Simulation summary

At the LDA level, CaMgZn₂Bi₂N₆ (space group P1) (remark: doubtful: it includes the strain energy of another functional's geometry) shows an energy of mixing from CaMg3Bi2N6 and CaZn3Bi2N6 in the P1 structure of -2.390 meV/atom.
According to HSE06, AuZn₅ (space group P6̄2m) (at 7.5 GPa) has a volume of 14.1 Å³ per atom.
At the MACE-MPA-0 (machine-learned potential) level, Ti₃VC₂ (space group R3̄m) (remark: without LO-TO splitting) shows a highest zone-center phonon frequency of 632 cm⁻¹.
According to PBEsol, MgZnTiSnO₆ (space group R3) has a formation energy of -2.29 eV per atom.
According to HSE06, Hg₃Ga₃Sb₂AsTe₃ (space group Cm) (remark: doubtful: it includes the strain energy of another functional's geometry) has an energy of mixing from HgGaSbTe and HgGaAsTe in the R3m structure of -1.239 meV/atom.
According to HISS, MoAl₂Cu (space group Pmmm) has a volume of 14.1 Å³ per atom.
At the OFR2 level, ordered Sc₀.₇₅In₀.₂₅N (space group Pm3̄m) shows a theoretical band gap of 0.58 eV.
According to r2SCAN0, In3Ga3P4As2 (space group P3m1) has a theoretical band gap of 1.87 eV.